compound; symmetry; system; theory; remark; result
tetragonal ordered HgS0.25Se0.5Te0.25; P4mm, #99; -; PET-MAD-S 1.6 (machine-learned potential); without LO-TO splitting; ω_max(Γ) 203 cm^-1
monoclinic CaPdGe; P2_1/c, #14; on the lattice of CaPdSi; PBEsol; -; "average nearest-neighbor distance 2.588 angstrom; mean distance between the germanium site and the 4 closest atoms 2.506 angstrom"
trigonal NbPtSSe3; P3m1, #156; -; LDA; -; formation energy from the elements -0.65 eV/atom
monoclinic C4F12O5Sb2; C2/c, #15; at 4 GPa; HSE06+D3(BJ); -; lowest optical phonon frequency at Γ (imaginary shown as negative) 38.61 cm^-1
trigonal Cr3NbZr2N6; P3m1, #156; -; HSE06; -; magnetic moment per atom 0.60 Bohr magnetons per atom
Cd4SSe2Te; Pmm2; at 2 GPa; HSE06@PBE; -; calculated band-gap energy 1.16 eV
palmierite-type Ba3Nb2O8; -; -; WC; -; calculated minimum vertical band gap 4.597 eV
monoclinic Zr2PtS6; C2/m, #12; at 6 GPa; r2SCAN+D3(BJ); doubtful; conduction-band effective mass 1.28 m0
tetragonal Ta4Fe5Ge; P4/mmm, #123; -; PBEsol; -; volume per atom 13.4 A^3/atom
MoCo2NiSi5; Cm; +0.5% uniaxial strain along [001]; r²SCAN; -; "longest Ni–X distance (X = first-shell neighbor) 2.409 angstrom; mean transverse strain ε_trans -0.148 %"
cubic RbKNaCuF6; F-43m, #216; -; HSEsol; -; calculated band-gap energy 3.80 eV
monoclinic Li6H2ClF3; Cm, #8; -; r²SCAN; doubtful; hole effective mass m_h* harmonically averaged over directions 1.715 m0
Li3N; P6/mmm; +2% biaxial strain in the (0001) plane; AM05; -; "strain energy per atom 3.778 meV atom⁻¹; average in-plane stress (tensile positive) 2.751 GPa"
tetragonal Pb3In2O6; I4/mmm, #139; -; HSE06; -; "volumetric mass density 8.919 g/cm3; average nearest-neighbor distance 2.187 angstrom; lattice constant a 4.123 angstrom; c 20.75 angstrom; average Pb-site bond length (first coordination sphere) 2.589 angstrom"
monoclinic CoAg4Al3; Pm, #6; on the lattice of CoAg4Cu3; PBEsol; -; magnetic moment per atom 0.00 Bohr magnetons per atom
tetragonal CaAg6Ge2; P4/mmm, #123; -1% biaxial strain in the (001) plane; PBEsol; -; volume per atom 18.3 A^3/atom
Ru2B3; P63/mmc; +3.38% shear strain between [11-20] and [0001]; PBEsol+DMFT; -; "max. long-lived d moment (PM state) 0.060 μ_B; largest instantaneous d-shell magnetic moment 1.512 μ_B; ratio of the quasiparticle effective mass to the band mass 1.114"
tetragonal MgAl2GeN4; I-42m, #121; -; PBEsol; -; "lowest optical phonon frequency at Γ (imaginary shown as negative) 279.1 cm^-1; mean electronic dielectric constant ε_∞ 4.864; directionally averaged long-wavelength refractive index 2.205; optical birefringence (extraordinary minus ordinary) 0.051"
SrCd3Au4; P3m1; -; LDA; -; DOS within ~0.2 eV of E_F 0.393 states/eV per atom
tetragonal Co2Pt3Ni2; I4mm, #107; +2.4% uniaxial strain along [110], other dimensions held; r²SCAN; doubtful: the cells may be in different spin or electronic states, so their differences needn't come from the stated change; minimum first-shell distance around Co 2.437 angstrom
monoclinic BaMg2Si2O7; C2/c, #15; +1.5% biaxial strain in the (001) plane; PBEsol; without LO-TO splitting; ω_max(Γ) 1011 cm^-1
tetragonal Mn2AlSi; I4/mmm, #139; spins alternating (001) planes; r²SCAN; -; "DOS within ~0.4 eV of E_F 0.439 states/eV per atom; largest atomic spin magnetic moment 3.013 μ_B; total energy relative to the ferromagnetically initialized calculation -60.52 meV per Mn atom"
monoclinic ZrSi6C3Ge4; Cm, #8; -; PBEsol; -; formation energy from the elements 0.02 eV/atom
orthorhombic ordered Mg0.4Hg0.6S0.8Se0.2; Imm2, #44; -; r²SCAN; -; calculated minimum vertical band gap 0.943 eV
Ge2Ga2Te5; P-3m1; +1% biaxial strain in the (0001) plane; optB88-vdW; -; DOS within ~0.2 eV of E_F 0.334 states/eV per atom
tetragonal CrRh5; P4/mmm, #123; -; PET-OMat-S (machine-learned potential); -; volume per atom 13.7 A^3/atom
VPt8; I4/mmm; -; rSCAN; -; DOS within ~0.2 eV of E_F 1.001 states/eV per atom
trigonal Ga3Se2S; P3m1, #156; -; rev-vdW-DF2; -; volume per atom 23.8 A^3/atom
anti-K2NiF4-type Ca4Bi2O; -; -; HSE06; -; volume per atom 26.6 A^3/atom
orthorhombic Ni3Fe2Co2; Imm2, #44; -; r²SCAN; -; "DOS within ~0.2 eV of E_F 0.760 states/eV per atom; spin polarisation near the Fermi level -63.65 %; largest atomic spin magnetic moment 2.921 μ_B"
trigonal Nb2Au4Cd3; P-3m1, #164; -; PET-MAD-S 1.6 (machine-learned potential); -; bulk modulus B_0 123 GPa
orthorhombic MnRhPtNi; Pmmm, #47; -; SevenNet-0 (machine-learned potential); -; lowest optical phonon frequency at Γ (imaginary shown as negative) 92.15 cm^-1